Computed values

r²SCAN+rVV10 predicts that HfCl4 adsorbed on amorphous MoO3 with 4.1 OH per nm² (a model of molybdenum's native oxide) (1.46 nm² cell) (remark: one patch of a glass that a learned potential made) has a shortest distance from the molecule's Hf to the surface's O of 2.16 Å, a shortest distance from the molecule's Cl to the surface's Mo of 2.93 Å, a shortest distance from the molecule's Cl to the surface's H of 2.47 Å, an elongation of the molecule's most stretched Hf-Cl bond on adsorption of 9 % and a net Bader charge of the adsorbed molecule of 0.03 e.

HSE06 gives Ru incorporated on the Hf sublattice (Ru<sub>Hf</sub>) in monoclinic HfO<sub>2</sub> (total magnetization (μB): 1 for q = -3, 0 for q = -4, metastable minimum for q = -3) (remark: one charge is never the lowest (negative U)) a transition level above valence band (-3/-4) of 4.78 eV and a transition level below conduction band (-3/-4) of 0.94 eV.

harmonic transition-state theory on r²SCAN+rVV10//rev-vdW-DF2 gives the reaction PF* → F* + P* on Si-terminated MnP-type RhSi(011) (axes b < a < c) (remark: the same calculation in rev-vdW-DF2 missed its lab check on barriers) a log10 of the forward rate constant in s⁻¹ (200 °C) of 7.5, a log10 of the forward rate constant in s⁻¹ (300 °C) of 8.4, a log10 of the forward rate constant in s⁻¹ (400 °C) of 9.0 and a log10 of the backward rate constant in s⁻¹ (300 °C, per site at unit coverages) of -4.2.

HSE06 (partly with r²SCAN force constants) + T-matrix gives vanadium incorporated on the C sublattice in 4H-SiC (4H phase, k site of the C sublattice, net charge +3, off-center relaxation of V to a vacancy–interstitial-type geometry) (remark: not checked against measurements; the defect's scattering is probably a little low; a weak resonance can come from the cell's size; from a small supercell, whose images affect the defect strongly) a resonant phonon-scattering frequency of 4.3 THz.

r²SCAN-D4//ωB97X-D3(BJ) predicts that the reaction OsO<sub>2</sub>(g) + e⁻ → OsO⁺(g) + O(g) + 2e⁻ (remark: not checked against measurements; a ground state's spin is unsure) has a thermochemical threshold energy at 0 K of 15.66 eV.

LDA predicts that Lu-doped wurtzite Ga<sub>0.75</sub>Sc<sub>0.25</sub>N with Lu on 8.33% of cation sites (zero stress, single Ga<sub>32</sub>Sc<sub>12</sub>Lu<sub>4</sub>N<sub>48</sub> SQS, monodomain state) (remark: not checked against measurements) has an elastic constant C11 of 281 GPa, an elastic constant C12 of 148 GPa, an elastic constant C13 of 127 GPa, an elastic constant C33 of 224 GPa and an elastic constant C44 of 75 GPa.

transition-state theory on optB88-vdW//r²SCAN+rVV10 predicts that the reaction HfCp(NMe2)3 → Hf(C5H5)(NMe2)2* + NMe2* (HfCp(NMe2)3 = (cyclopentadienyl)tris(dimethylamido)hafnium) at a full inhibitor layer of methanethiol (bound by MeSH → CH3S* + ½ H2; 8.1 per nm²) on clean W(110) (1.48 nm² supercell, gas pressure 10 Pa) (remark: not checked against measurements; a surface atom is drawn up, over an unknown barrier; from a constrained structure, not a true saddle; with estimated vibrations) has a log10 of the rate constant of the reaction from the adsorbed state in s⁻¹ (250 °C) of -47.0.

LAK on r²SCAN geometries gives a Ga atom (with a share of the trapped electrons; neighbours O at 1.87 and 1.91 Å; H at 1.66 Å; nearest metal Ga at 2.41 Å; 1.66 Å from the defect) at an O vacancy holding one H (charge -1; as H on metal; the missing O was bonded to 4 Ga; nearest metals Ga at 1.9 Å, Ga at 2.1 Å, Ga at 2.2 Å, Ga at 2.3 Å and Ga at 3.2 Å) in amorphous Ga<sub>2</sub>O<sub>3</sub> (a-Ga<sub>2</sub>O<sub>3</sub>) (remark: such values missed their lab check; a learned potential made the glass; metals trap two of the electrons, and in HSE06 such forms are almost never as stable as charge +1) a quadrupole coupling C_Q of ⁷¹Ga of -22.3 MHz and a field-gradient asymmetry η of 0.79.

binary-encounter-Bethe (BEB) theory on Hartree-Fock orbitals with an ωB97M-V threshold gives gaseous AuMe(NH3) (name: ammine(methyl)gold) (remark: not checked against measurements; Hartree-Fock's electronic state may differ from DFT's) a total electron-impact ionization cross section at 10 eV of 0.356 Å², a total electron-impact ionization cross section at 12 eV of 0.976 Å², a total electron-impact ionization cross section at 15 eV of 2.59 Å², a total electron-impact ionization cross section at 20 eV of 5.29 Å², a total electron-impact ionization cross section at 30 eV of 9.11 Å² and a total electron-impact ionization cross section at 50 eV of 12.2 Å².

ωB97M(2)//PBE0-D3(BJ) predicts that the gas-phase reaction NbF4(NEtMe) → NbF4 + NEtMe (remark: not checked against measurements) has a bond dissociation enthalpy at 298 K of 308.5 kJ/mol.

LDA on r²SCAN geometries gives the twin lamella three spacings thick on (111) in BeSe (F-43m) (both faces together) a step in an electron's potential energy across the fault (going towards the cation face) of -0.022 eV.

DLPNO-CCSD(T)/CBS//B3LYP-D4 plus ωB97M-V/SMD solvation with no outer waters gives the aqueous equilibrium [Y(H2O)8]³⁺ + C3H2O4²⁻ ⇌ [Y(C3H2O4)(H2O)5]⁺ + 3 H2O (ligand, in any protonation state: malonate) (remark: the same calculation in ωB97M-V/SMD missed its lab check; the method's mean absolute error on like measurements is 9.5 log units) a log10 of the binding constant at 25 °C of 17.3.

PBE0-D3(BJ)//ωB97X-D3(BJ) gives the ionizing electron–Mo(CO) collision yielding CO⁺ + Mo + 2e in the gas phase (remark: not checked against measurements) a thermochemical threshold energy at 0 K of 14.55 eV.

r²SCAN+rVV10 predicts that a 2-atom Rh cluster on Ru(0001) (lowest heaped or upright form) has a shortest Rh-Rh distance within the cluster of 2.35 Å, a shortest distance to a surface Ru atom of 2.43 Å, a net Bader charge on the cluster of -0.13 e, a net Hirshfeld spin moment on the cluster of 2.4 μB and an adhesion energy against the free cluster frozen in this shape (positive if bound) of 4.69 eV.

ωB97X-D3(BJ) gives gaseous SiH3(NC4H8)⁺ (doublet, cation of: (pyrrolidino)silane) a zero-point energy of 3.924 eV.

HSE06 on r²SCAN geometries gives a Ga atom (bonded to 4 O at 1.81 to 1.89 Å) (the lower in coupling of 2 such) in non-crystalline In–Ga–Zn oxide with [In]:[Ga]:[Zn] = 1:1:2 (non-defective cell, melt-quench realization 2) (remark: such values missed their lab check; a learned potential made the glass) a quadrupole coupling C_Q of ⁷¹Ga of -13.3 MHz.